## Nb2PdAl3 in P63/mmc
DFT-r2SCAN results
unscreened plasma energy of free electrons: 2.95 eV
least unscreened plasma energy over polarisations: 2.17 eV
lowest plasmon: 19.49 eV
sunlight absorbed by an opaque piece: 42 %
daylight through a 10 nm film: 21 %
width of hyperbolic range: 0.00 eV